| crystal | space group | system | method | result |
|---|---|---|---|---|
| GaSe doped to 10^17.9 cm⁻³ with zinc and grown at 900 °C in 10^0 bar of hydrogen with the anion chemical potential a fraction 1 of the way from the anion-poor to the anion-rich limit | - | - | VASP (PBEsol with hybrid band edges) | log10 of the holes per cm³ 15.59; supersaturation -0.0778 eV |
| CrB-type ThRh | - | - | r²SCAN+rVV10 | net moment 0.00 μB/atom |
| orthorhombic InGa3N4 (indium gallium nitride) | Pmn2_1, #31 | - | r2SCAN | energy of formation -0.50 eV/atom |
| tetragonal ZnBeTe2 (zinc beryllium telluride) | P-4m2, #115 | - | r²SCAN+rVV10 | density 5.43 g/cm³; energy above competing phases 18 meV/atom; cohesive energy 3.12 eV/atom |
| rhombohedral MoTeO6 | R-3, #148 | gap: HSE06, wavelength: 589, thickness: 500 | r²SCAN+U with independent particles and HSE06's gap, at 589 nm | refractive index at 589 nm, if that lies below the direct gap 2.61; birefringence at 589 nm, if that lies below the direct gap 0.054 |
| cubic UAu2In intermetallic | Fm-3m, #225 | - | the free ion's multiplets | free f ion's effective moment at 300 K 3.8 μB |
| trigonal KSn2H (potassium tin hydride) | P3m1, #156 | - | r²SCAN+rVV10 | net moment 0.00 μB/atom |
| trigonal ZrNi2P2 (zirconium nickel phosphide) | P-3m1, #164 | - | r2SCAN | volume 14.3 Å³/atom |
| GaSb (dopant: Mg, doping density: 10^18.15/cm³, growth: 700 °C at anion share 0.45) | - | - | VASP (PBEsol with hybrid band edges) | log10 of the holes per cm³ 18.65; log10 of the compensating charge per cm³ 15.53; supersaturation -0.377 eV |
| Zr3Al5Sn2 | Cmmm | - | r2SCAN | energy of formation -0.43 eV/atom |
| monoclinic SrSbS3 | Cc, #9 | - | HSE06 | theoretical least direct gap 2.48 eV |
| NaCl-type BaO | - | - | r2SCAN | net moment 0.00 μB/atom |